When the reaction O-H* + SiPh(OMe)3 → O-SiPh(OMe)2* + MeOH (first ligand exchange) on hydroxylated α-cristobalite SiO2(101) with 4.9 single silanols per nm² (1.63 nm² supercell) is calculated with r²SCAN+rVV10 (remark: this method missed its lab check on barriers; a higher saddle may lie on the way), the activation barrier (from the adsorbed state) is 1.13 eV, the transition-state energy (relative to the separated reactants) is -0.04 eV, the reverse barrier (from the adsorbed products) is 1.02 eV and the overall barrier (largest rise from any state to a later one, desorption included) is 1.13 eV.

We ran RPBE//r²SCAN+rVV10 on the reaction Si2H6(g) + H* → SiH3* + SiH4(g) (exchange with a surface group; the molecule's Si atom gives one of its own H atoms to the leaving group, and takes the surface's) at a surface Si atom that is rebonded to a step on hydrogen-terminated Si(001)-2×1 surface with SB steps in the rebonded configuration (4.73 nm² supercell) (remark: not checked against measurements) and found that its activation barrier (from the adsorbed state) is 1.59 eV, its transition-state energy (relative to the separated reactants) is 1.94 eV, its reverse barrier (from the adsorbed products) is 1.92 eV and its overall barrier (largest rise from any state to a later one, desorption included) is 1.94 eV.